The (Si_Hf + C_O) complex in monoclinic HfO₂ [P2₁/c] (most stable geometry for each charge state) was studied in DD-r2SCAN (remark: not checked against measurements), where its relaxation volume for q = +2, E_F at the VBM equals -3.1 Å^3, its relaxation volume in charge state +2 with the Fermi level at the conduction band minimum equals -0.6 Å^3, its dΔE_f/dε for (001) in-plane biaxial strain (positive in tension), q = +2, ε_F = 0 at the VBM equals -52 meV/% and its formation energy strain slope, uniaxial tension ∥ [100], q = +2, E_F − E_VBM = 0 equals -41 meV/%. The (Hᵢ + V_Si) complex in Si-I (most stable geometry for each charge state) was studied in DD-r2SCAN, where its relaxation volume for q = +1, E_F at the VBM equals -3.1 Å^3, its relaxation volume in charge state +1 with the Fermi level at the conduction band minimum equals -5.8 Å^3, its dΔE_f/dε for (001) in-plane biaxial strain (positive in tension), q = +1, ε_F = 0 at the VBM equals 24 meV/%, its rate of change of the formation energy with uniaxial-stress tensile strain along [110], q = +1, Fermi energy at the valence band edge, lowest value over orientations equals -40 meV/% and its max. dE_f/dε over orientations (uniaxial stress ∥ [110], tensile ε > 0, q = +1, E_F = E_VBM) equals 63 meV/%.